| Compound | Symmetry | System | Functional | Result |
|---|---|---|---|---|
| ScYGaN<sub>3</sub> | P3m1 | - | GGA-PBE | formation energy -1.34 eV atom⁻¹ |
| Ga<sub>8</sub>P<sub>3</sub>NAs<sub>4</sub> | R3m | +0.75% biaxial strain in the (0001) plane | r2SCAN+D4 | cell volume per atom 20.2 Å3/atom |